wz-ZnO:Li,B with 25% Li and 25% B as percentages of all cation sites, cell and ions relaxed to zero stress, single Zn24Li12B12O48 SQS cell; r2SCAN+rVV10; mean u parameter: 0.3882
RuCp2 adsorbed on Al/Ru-terminated RuAl(110); r2SCAN+rVV10//rev-vdW-DF2 (remark: the same calculation in rev-vdW-DF2 missed its lab check; the slab's lower magnetic state isn't used); binding energy to the surface (negative if bound): -1.01 eV; formation energy, ΔE_form, using solid Ru, CH4 gas and H2 gas as references: 12.33 eV
α-alumina, C_O–Cu_i pair, charge +1, spin 1, about C1 symmetry, nucleus: O with 4 Al at 1.85 to 2.15 Å and 1 Cu at 1.98 Å, 2.88 Å from the atom with the most spin; DFT-HSE06; ¹⁷O A-tensor eigenvalue of smallest magnitude: -12.5 MHz; ¹⁷O A-tensor eigenvalue of intermediate magnitude: -12.6 MHz; principal component of A(¹⁷O) with the largest absolute value: -32.1 MHz; core spin-polarisation contribution to A_iso(¹⁷O): 4.92 MHz
TiO2 in non-crystalline form, reaction Ti-O + CH3OH → Ti-OCH3 + H-O of one molecule with one Ti-O bond, at the top of the reaction barrier for one typical 1.97 Å bond, first shell of the attacked Ti: 6 O, of the leaving O: 3 Ti at 102° and 145° to the bond; r2SCAN+rVV10 (remark: a learned potential made the glass; other bonds change too; the attacked bond doesn't fully break); imaginary frequency (rest of the glass fixed): 889 cm^-1; internuclear distance r between the attacked titanium and the leaving oxygen: 2.05 Å; distance between the attacked Ti and the O of the molecule: 2.13 Å; distance of the transferred hydrogen atom from the molecule's oxygen atom: 1.14 Å; distance of the transferred hydrogen atom from the leaving oxygen atom: 1.30 Å
non-crystalline In-Ga oxide of metal composition In:Ga = 2:1, O atom (bonded to 3 In and 1 Ga; 3.02 Å from the defect) at an O vacancy holding one H (charge +1; as H on metal; the missing O was bonded to 3 In and 1 Ga; nearest metals In at 2.2 Å, In at 2.2 Å, In at 2.2 Å, Ga at 2.3 Å and Ga at 4.0 Å); DFT-r2SCAN (remark: such values missed their lab check; a learned potential made the glass); ¹⁷O NMR quadrupolar coupling parameter C_Q: -2.04 MHz; quadrupolar asymmetry parameter ηQ: 0.66
C on Ga's site with added H near the interface of Al2O3 on GaN(0001), at a depth of 3.3 Å in GaN, measured from interface 1 between its Ga face (0001) and Al2O3; DFT-HSE06 (remark: one site in one model; the passivant doesn't stay bonded at the defect); total spin magnetisation in charge state +5: 1 μ_B; maximum on-site spin moment from Hirshfeld partitioning, on N, charge state +5: 0.52 μ_B
wurtzite GaN in P63mc, Li on Ga's site next to Zn on Ga's site, net spin 1 μB at charge 0 and 2 μB at charge -1, in a metastable form at charge -1; HISS (remark: such values missed their lab check); relaxation energy in charge state 0, from the equilibrium geometry of charge state -1: 1.08 eV; S (q = 0, from the q = -1 geometry): 36; effective phonon energy ħΩ in charge state 0, along the 0/-1 configuration coordinate: 27 meV; relaxation energy in charge state -1, from the equilibrium geometry of charge state 0: 1.13 eV; S (q = -1, from the q = 0 geometry): 35; effective phonon energy ħΩ in charge state -1, along the 0/-1 configuration coordinate: 30 meV
sinoite (disilicon dinitride oxide), O_N, net spin moment: 0 μB for charge -1, 1 μB for charge -2, metastable defect configuration for charge -1; DD-r2SCAN (remark: one charge is never the lowest (negative U); from an extrapolated curve; such values missed their lab check); relaxation energy in charge state -2, from the equilibrium geometry of charge state -1: 2.22 eV; S (q = -2, from the q = -1 geometry): 63
orthorhombic AlCu3 in Pmmn, No. 59, suspended (100)-oriented film, 1.47 nm in thickness,, a shorter than b, 7 atomic layers, 300 K, current along [001]; RPBE on rescaled r2SCAN geometries (remark: not checked against measurements); ballistic-limit G/W: 15.6 G₀/nm; area-specific ballistic conductance G_bal/A: 0.806 ×10¹⁵ S/m²; Sharvin conductance per unit area relative to the bulk value: 0.861; electrical conductivity normalized to the bulk value for the same constant relaxation time: 0.769
surface reaction Ir(acac)(CO)2* -> Ir(CO)2* + acac* on the (211) surface of Ir precovered with 7.7 CO per nm², 1.82 nm² cell, acac: acetylacetonate; RPBE//rev-vdW-DF2 (remark: an adsorbed state may be short-lived; it may split as it lands; the reactant is unbound in this method, so this means little); transition-state energy relative to the adsorbed reactant: 0.23 eV
β-gallium oxide, Ti_Ga–H_i pair, at the Ga site with 6 O neighbors (average distance 2.00 Å), spin moment 0 μB in the +2 charge state and 1 μB in the +1 charge state, with the +1 charge state in a metastable structure; DFT-r2SCAN (remark: the pair isn't bound at some charges; the host also self-traps holes; such energies were too low in their lab check); vertical PL energy, valence band hole captured by the defect at q = +1: 1.69 eV
clean (001)-oriented monoclinic HfO2 surface, surface O atom (bonded to Hf, and to O of the adsorbate; 0.3 Å above the adsorbate-free surface's top heavy atom) beside intact adsorbed O3, areal coverage of 0.95 per square nanometer; r2SCAN on r2SCAN+rVV10 geometries (remark: the surface is metastable, as it has a lower form; at best metastable, as a reacted form is lower; a bond of the surface opens; less sure, as electrons probably drifted into a level that the hole pulls down); atoms-in-molecules (AIM) charge on O with the core vacancy present and its charge counted: -0.39 e
4H-silicon carbide in P6_3mc, No. 186, Cl_C–V_Si pair, hk configuration, C(h) and Si(k) sites, total magnetic moment 2 μ_B for q = +1 and 1 μ_B for q = 0; DFT-HSE06 (remark: the spin is unsure; such values missed their lab check); relaxation energy in charge state +1, from the equilibrium geometry of charge state 0: 0.33 eV; S (q = +1, from the q = 0 geometry): 5.3; effective phonon energy ħΩ in charge state +1, along the +1/0 configuration coordinate: 51 meV; relaxation energy in charge state 0, from the equilibrium geometry of charge state +1: 0.33 eV; S (q = 0, from the q = +1 geometry): 4.9; effective phonon energy ħΩ in charge state 0, along the +1/0 configuration coordinate: 58 meV
amorphous oxide with a metal composition of In:Ga:Zn = 1:4:1, O atom (of a hydroxyl; neighbours Ga at 1.90 Å (which has 4 O), Ga at 2.05 Å (5 O); H at 0.984 Å; 0.98 Å from the defect) at interstitial H (charge +1; as a hydroxyl; nearest metals Ga at 2.4 Å, Ga at 2.4 Å, Ga at 2.8 Å, Zn at 3.0 Å and Ga at 3.1 Å), 1 eV broadening, energies calibrated against the measured ZnO peak; r2SCAN with a full core hole (remark: such values missed their lab check; a learned potential made the glass); O K-edge onset energy (σ = 0.25 Mb): 533.97 eV; center of mass of the O K-edge XAS spectrum between 528 and 548 eV: 539.33 eV; X-ray energy at which the O K-edge absorption has its only peak: 536.8 eV
3C-SiC (F-43m) with Mn on 3.12% of the C sites (1.5×10²¹ cm⁻³), periodic array of neutral dopants, at the undoped r2SCAN lattice, site symmetry m, no spin-orbit coupling; LAK on r2SCAN geometries (remark: not checked against measurements; another form is close in energy, and other methods may prefer it; the valence band edge is ill-defined); calculated centroid of the lowest minority-spin in-gap impurity band above the VBM: 0.36 eV; calculated E_min(IB, minority spin) − E_VBM for the lowest in-gap impurity band: 0.16 eV; calculated top of the lowest minority-spin impurity-derived gap band above Ev: 0.55 eV; filling fraction of the lowest-lying minority-spin impurity band within the gap: 100 %; fraction on Mn of the lowest minority-spin impurity band in the gap: 52 %; fraction of the lowest minority-spin in-gap impurity band localized on the neighbors of Mn: 16 %
zinc blende ZnSe, Cl_Se–V_Zn pair, most stable geometry for each charge state; DFT-HSE06 (remark: not checked against measurements); E_f(strained) − E_f(unstrained) for q = -1 at EF = E_VBM, hydrostatic ΔV/V0 = -1.5%: -68 meV; E_f(strained) − E_f(unstrained) for q = -1 at EF = E_VBM, hydrostatic ΔV/V0 = +1.5%: 51 meV; formation energy relative to the unstrained crystal at -2% biaxial strain in the (001) plane, most stable orientation, defect charge -1, Fermi energy at the valence band edge: -154 meV; formation energy relative to the unstrained crystal at +2% biaxial strain in the (001) plane, most stable orientation, defect charge -1, Fermi energy at the valence band edge: -56 meV; E_form(ε = -1%) − E_form(ε = 0), uniaxial σ ∥ [110], q = -1, EF = EV, lowest-energy orientation: -68 meV; E_form(ε = +1%) − E_form(ε = 0), uniaxial σ ∥ [110], q = -1, EF = EV, lowest-energy orientation: -15 meV
beta-silicon nitride, Ge_Si–Ge_Si pair, charge -1, spin 1/2, about C1 symmetry, nucleus: Si with 4 N at 1.66 to 1.74 Å, 3.07 Å from the atom with the most spin; PBEsol on HSE06 geometries (remark: this charge is never the stable one; the isotropic part lacks core polarization); ²⁹Si isotropic hyperfine coupling constant: -42.6 MHz; anisotropic ²⁹Si hyperfine constant b (A∥ = a + 2b): -4.54 MHz
silicon-I, Bi_Si–Si_i pair, net spin moment: 1 μB for charge +2, 0 μB for charge +1, metastable defect configuration for charge +2; HISS + one-dimensional multiphonon theory with HSE06 coupling (remark: one charge is never the lowest (negative U); the pair isn't bound at some charges; one vibration describes it poorly; such values missed their lab check badly, and real capture can be far faster); direct multiphonon hole capture cross-section at 300 K, charge state +1: 6.2e-16 cm²
SiH4(a) → SiH3(a) + H(a) on Si-terminated t-WSi2(112) predosed to a coverage of 16.9 F atoms/nm², surface cell area 1.24 nm²; optB88-vdW//rev-vdW-DF2 (remark: the same calculation in rev-vdW-DF2 missed its lab check on clean surfaces' barriers; the surface itself rearranges; the layer has a lower arrangement that the search missed; the layer rearranges into a higher form than its reference, and a lower one may exist; may include a further rebuilding of the surface); transition-state energy relative to the adsorbed reactant: 1.80 eV
amorphous oxide with a metal composition of In:Ga:Zn = 2:1:3, O atom (bonded to 1 In and 3 Zn at 1.95 to 2.24 Å), sample 7, generated by quenching, no defect introduced; LAK on r2SCAN geometries (remark: such values missed their lab check; a learned potential made the glass); ¹⁷O NMR quadrupolar coupling parameter C_Q: -1.90 MHz
gaseous hmds, name: bis(trimethylsilyl)aminyl radical; G0W0@ωB97X-D3(BJ)//ωB97X-D3(BJ) (remark: not checked against measurements); ionisation energy of occupied level 1, counted from the highest, degenerate levels grouped: 9.1 eV; ionisation energy of occupied level 2, counted from the highest, degenerate levels grouped: 9.5 eV; ionisation energy of occupied level 3, counted from the highest, degenerate levels grouped: 9.9 eV; ionisation energy of occupied level 4, counted from the highest, degenerate levels grouped: 10.8 eV; ionisation energy of occupied level 5, counted from the highest, degenerate levels grouped: 11.1 eV; ionisation energy of occupied level 6, counted from the highest, degenerate levels grouped: 11.6 eV
uncovered (111) face of copper, Cu atom (in C10H14CuO4; bonded to 2 O and C, and to 3 Cu of the surface) of the adsorbed product of the step Cu(acac)2 → Cu(acac)* + acac*, areal coverage of 1.14 per square nanometer; r2SCAN on r2SCAN+rVV10 geometries (remark: the product may have lower forms); Cu Bader charge (ground state): 0.52 e; atoms-in-molecules (AIM) charge on Cu with the core vacancy present and its charge counted: 0.97 e; core-hole-induced increase in the adsorbate's Bader electron count (overestimates CT): 0.64
hexagonal titanium diboride in P6/mmm, No. 191, vacancy-mediated Y diffusion, occupying the Ti lattice site, associated with a missing Ti atom; optB86b-vdW on r2SCAN geometries (remark: not checked against measurements; activation energies built on it missed their lab check); barrier to migration parallel to the (001) plane: 5.75 eV; upper bound on the barrier to 3D long-range migration, Em: 10.62 eV; E_saddle,max (solute hops) − E_min (solute–vacancy pair): 4.52 eV
elementary step AlH2I* + * → AlH2* + I* on Ni2Al3(10-11) with Al termination; optB88-vdW//rev-vdW-DF2 (remark: this method puts whole depositions too far uphill); energy of reaction with all species adsorbed separately: -0.14 eV